DFT results

| formula | space group | system | method | remark | result |
|---|---|---|---|---|---|
| ZnInGaO4 | R3m | Fe on Ga's site, ordered model, charge +1, 4 unpaired electrons, no free-carrier scattering, 1e20 defects/cm³ | PBEsol (partly with r2SCAN force constants) + T-matrix and Boltzmann transport | the same calculation in r2SCAN missed its lab check on dopants that give free carriers; the defect's scattering is probably a little low; leaves out scattering by the defect's spin or reorientation; the change in the bonds probably reaches beyond the atoms calculated; the real, disordered material conducts heat much less well | κ_ph(300 K) along c 16.4 W/mK |
| 4H-SiC | P63mc | Re on C's site, 4H polytype, quasi-cubic (k) C site, charge +3, Re relaxed off the site, no free-carrier scattering, averaged over directions | r2SCAN + T-matrix and Boltzmann transport | this method missed its lab check on dopants that give free carriers; the defect's scattering is probably a little low; rough, as it's largely extrapolated to long waves | lattice part of the thermal conductivity at 300 K with 1 × 10²¹ defects per cm³ 29.2 W/mK |